- cyclo[CH(CH2CH3)CH2CH2CH2CH2CH2] adsorbed on Ru(10-11): optB88-vdW//rev-vdW-DF2 (remark: the same calculation in rev-vdW-DF2 missed its lab check) surface binding energy of the adsorbate, E<sub>b</sub> (negative if bound) -1.11 eV, formation energy w.r.t. CH<sub>4</sub>(g) + H<sub>2</sub>(g) 3.90 eV
- aniline adsorbed on α-cristobalite SiO2(101) with 4.9 Si-CH3 per nm², coverage 0.61 per nm², intact: RPA@PBEsol//r²SCAN+rVV10 (remark: not checked against measurements) adsorption energy, negative when adsorption is favourable -0.38 eV
- acetylacetone (enol) adsorbed on hydroxylated bixbyite In2O3(111), with 3.4 bridging OH per nm², coverage 0.56 per nm², intact: RPBE-D3//r²SCAN+rVV10 (remark: not checked against measurements; at best metastable, as a reacted form is lower in r2SCAN+rVV10; a bond of the surface opens) adsorption energy, negative when adsorption is favourable -0.33 eV
- H<sub>2</sub>O<sub>2</sub>/anatase-TiO<sub>2</sub>(101), clean surface, coverage 0.86 per nm², intact: HSE06-D3//r²SCAN+rVV10 adsorption energy, negative when adsorption is favourable -0.97 eV
- SiCl3OCH(CH2N(CH3)2)(CH3) adsorbed on Ni/Si-terminated NiSi(111): optB88-vdW//rev-vdW-DF2 (remark: the same calculation in rev-vdW-DF2 missed its lab check) surface binding energy of the adsorbate, E<sub>b</sub> (negative if bound) -1.61 eV, formation energy (against CH4(g), NH3(g), H2O(g), SiH4(g), HCl(g) and H2(g)) -0.64 eV
- c-C5H6 adsorbate on the (111) facet of Pt: rev-vdW-DF2 (remark: this method missed its lab check) surface binding energy of the adsorbate, E<sub>b</sub> (negative if bound) -2.37 eV, formation energy w.r.t. CH<sub>4</sub>(g) + H<sub>2</sub>(g) 3.63 eV
- ZnEt2 adsorbed on fluorinated wurtzite ZnO(10-10), with 11.9 F per nm², coverage 0.50 per nm², intact: RPBE-D3//r²SCAN+rVV10 (remark: not checked against measurements; the surface is metastable, as it has a lower form; a bond of the surface opens) adsorption energy, negative when adsorption is favourable -0.82 eV
- PF<sub>3</sub>(ads) on I-precovered Mo(110) with an I areal density of 3.4 × 10^14 cm⁻², 1.75 nm² cell: r²SCAN+rVV10//rev-vdW-DF2 (remark: the same calculation in rev-vdW-DF2 missed its lab check on clean surfaces) surface binding energy of the adsorbate, E<sub>b</sub> (negative if bound) -1.93 eV
- C<sub>2</sub>H<sub>4</sub>/θ-CuAl<sub>2</sub>(001) (Al termination, O precoverage 10.9 nm⁻²), 1.46 nm² cell: r²SCAN+rVV10//rev-vdW-DF2 (remark: the same calculation in rev-vdW-DF2 missed its lab check on clean surfaces; the surface itself rearranges; the layer rearranges into a higher form than its reference, and a lower one may exist; the layer has a lower arrangement that the search missed; may include a further rebuilding of the surface) surface binding energy of the adsorbate, E<sub>b</sub> (negative if bound) -1.41 eV, adsorption energy difference from the bare surface (positive if weaker) 0.02 eV
- HF on 1 ML H-capped 4H-SiC(0001) (one H atop each top Si), coverage 1.02 per nm², intact: RPBE-D3//r²SCAN+rVV10 (remark: not checked against measurements) adsorption energy, negative when adsorption is favourable -0.11 eV
- SiHI<sub>3</sub> surface species on a Mo<sub>3</sub>Si(110) slab with silicon termination: RPBE//rev-vdW-DF2 (remark: the same calculation in rev-vdW-DF2 missed its lab check) surface binding energy of the adsorbate, E<sub>b</sub> (negative if bound) -0.71 eV, formation energy w.r.t. HI(g) + SiH<sub>4</sub>(g) + H<sub>2</sub>(g) -2.52 eV
- CH<sub>2</sub>F<sub>2</sub> on Si(100)-(2×1) with each dimer atom capped by a single Cl, coverage 0.85 per nm², intact: ωB97M-V//r²SCAN+rVV10 (remark: not checked against measurements) adsorption energy, negative when adsorption is favourable -0.18 eV
- C<sub>2</sub>H<sub>4</sub>/W(110), clean surface, coverage 0.88 per nm², intact: RPBE (remark: the same calculation in r2SCAN+rVV10 missed its lab check) adsorption energy, negative when adsorption is favourable -1.09 eV
- tBuOH adsorbed on bare Ge(100), with buckled dimers (p(2×2)), coverage 0.78 per nm², intact: rev-vdW-DF2//r²SCAN+rVV10 (remark: the same calculation in r2SCAN+rVV10 missed its lab check) adsorption energy, negative when adsorption is favourable -0.77 eV
- SiH<sub>4</sub>/In<sub>0.5</sub>Ga<sub>0.5</sub>As(110) adsorption system with a bare substrate, coverage 0.69 per nm², intact: ωB97M-V//r²SCAN+rVV10 (remark: the same calculation in r2SCAN+rVV10 missed its lab check; the alloy is an ordered stand-in) adsorption energy, negative when adsorption is favourable -0.40 eV
- ZrCl<sub>4</sub>/CoSi<sub>2</sub>(111), clean surface, Si-Co-Si trilayer termination, coverage 0.91 per nm², intact: rev-vdW-DF2 (remark: not checked against measurements; at best metastable, as a reacted form is lower in r2SCAN+rVV10) adsorption energy, negative when adsorption is favourable -0.99 eV